DFT results

formula & symmetry & theory & bulk modulus B$_0$ [GPa] \\
\hline
Hf$_3$N & P6$_3$22, No. 182 & HSE & 164 \\
NaSbN$_2$ & R$\bar{3}$m, No. 166 & PET-OMAD-S (machine-learned potential) & 104 \\
Cr$_2$Ni & Fmmm, No. 69 & GGA-PBEsol & 269 \\
B$_5$N$_3$Sb$_2$ & Imm2, No. 44 & GGA-PBEsol & 85 \\